Calculated properties

At the PET-OMat-S (machine-learned potential) level, Ti substituting for Al in InGaAl2O6 (space group P-3m1) (1 in 8) shows a substitutional energy of 0.48 eV.
According to r2SCAN+rVV10, a Co dopant on a Fe site in zincblende FeN (space group F4̄3m) (1/16 substitution) (remark: doubtful) has a substitutional energy of 0.09 eV.
At the PBEsol level, a Ni dopant on a Co site in RhCo (space group R3̄m) (1/16 substitution) shows a substitutional energy of -0.09 eV.
According to r2SCAN, a Ni dopant on a Fe site in BaFe₂Al₉ (space group P6/mmm) (1/4 substitution) has a substitutional energy of -1.35 eV.
At the SevenNet-l3i5 (machine-learned potential) level, F substituting for O (site 4 of 8) in HfZrTi2O8 (space group Pmm2) (1 in 16) shows a substitutional energy of -0.16 eV.
According to MACE-MPA-0 (machine-learned potential), a C dopant on a N site (site 2 of 4) in alpha-Si₃N₄ (space group P31c) (1/16 substitution) has a substitutional energy of 2.81 eV.
According to PBE+D3(BJ), I substituting for Te in Pt2S2SeTe (space group Pm) (1 in 4) has a substitutional energy of 0.41 eV.
According to PBEsol, a Se dopant on a Te site in a sheet of WTe₂ (1/24 substitution) (remark: doubtful) has a substitutional energy of -0.70 eV.
According to r2SCAN, Mo substituting for Ta in Be2Ta (space group Fd-3m) (1 in 8) has a substitutional energy of -0.50 eV.
According to rev-vdW-DF2, a Mo dopant on a Cr site in TiCrC₂ (space group R3̄m) (1/7 substitution) (remark: doubtful: it includes the strain energy of another functional's geometry) has a substitutional energy of -0.20 eV.
At the PBE level, a Si dopant on a Sb site in In₂Al₂As₃Sb (space group R3m) (1/4 substitution) (remark: doubtful: it includes the strain energy of another functional's geometry) shows a substitutional energy of 0.43 eV.
According to PBE+D3(BJ), an Al dopant on a Si site in PbSiC₂ (space group P4̄m2) (1/8 substitution) (remark: doubtful: it includes the strain energy of another functional's geometry) has a substitutional energy of 0.63 eV.
According to PBEsol, an As dopant on a Te site in Cd₂SeTe (space group P3m1) (1/9 substitution) has a substitutional energy of 1.32 eV.
At the SevenNet-l3i5 (machine-learned potential) level, a Mg dopant on a Sb site in a sheet of GeBiSbSe₄ (1/4 substitution) shows a substitutional energy of -2.00 eV.
At the SevenNet-l3i5 (machine-learned potential) level, a C dopant on a N site (next to 2 In and 4 Sc) in YSc₂InN₄ (space group P4/mmm) (1/16 substitution) shows a substitutional energy of 2.56 eV.
According to PBE+D3(BJ), a Se dopant on a N site (site 1 of 4) in Ga₃AlN₄ (space group P3m1) (1/16 substitution) (remark: doubtful: it includes the strain energy of another functional's geometry) has a substitutional energy of 3.58 eV.
According to PBE, a Mg dopant on a Zn site (site 1 of 2) in CdZn₂In₂O₆ (space group R3m) (1/8 substitution) has a substitutional energy of -2.55 eV.
At the PET-OMAD-S (machine-learned potential) level, a Sc dopant on a Zr site in CaZrPt₆ (space group P4/mmm) (1/4 substitution) shows a substitutional energy of 0.27 eV.
At the SevenNet-l3i5 (machine-learned potential) level, an Al dopant on a Ge site (site 1 of 3) in Ge₃Si₇ (space group Cm) (1/9 substitution) shows a substitutional energy of 0.27 eV.
According to PBEsol, Cl substituting for N (next to 4 Hf and 2 Ti) in HfTiN2 (space group P4/mmm) (under +2% of biaxial strain in the (001) plane, 1 in 16) has a substitutional energy of 4.73 eV.
At the SevenNet-l3i5 (machine-learned potential) level, O substituting for C in rock-salt TaC (space group Fm-3m) (1 in 16) shows a substitutional energy of -1.09 eV.
According to PBE, a Sn dopant on an Al site (next to 4 N) in Ga₄Al₂N₅P (space group P3m1) (1/8 substitution) (remark: doubtful: it includes the strain energy of another functional's geometry) has a substitutional energy of 4.46 eV.
At the optB86b-vdW level, a Ge dopant on a Sb site (6-fold site) in CaSb₂ (space group P2₁/m) (1/16 substitution) (remark: doubtful: it includes the strain energy of another functional's geometry) shows a substitutional energy of 0.28 eV.
According to PET-OMat-S (machine-learned potential), a Ge dopant on a P site (next to 1 Al and 3 Ga) in GaAlP₂ (space group R3m) (1/14 substitution) has a substitutional energy of 1.67 eV.